{"formula": "amorphous SiO2 surface with an F coverage of 4.1 nm⁻²", "case": "ligand transfer F* + Al(CH3)3 → CH3* + AlF(CH3)2, which hands CH3 to a top Si atom (originally bonded to 3 O and 1 F), surface area of 1.45 nm² per cell", "xc": "ωB97M-V//r2SCAN+rVV10 with a CCSD(T) cluster correction", "remark": "r2SCAN+rVV10 missed its lab check on barriers; one patch of a glass that a learned potential made", "activation barrier (from the adsorbed state) [eV]": 0.99, "transition-state energy (relative to the separated reactants) [eV]": 0.37, "reverse barrier (from the adsorbed products) [eV]": 1.72, "overall barrier (largest rise from any state to a later one, desorption included) [eV]": 0.99}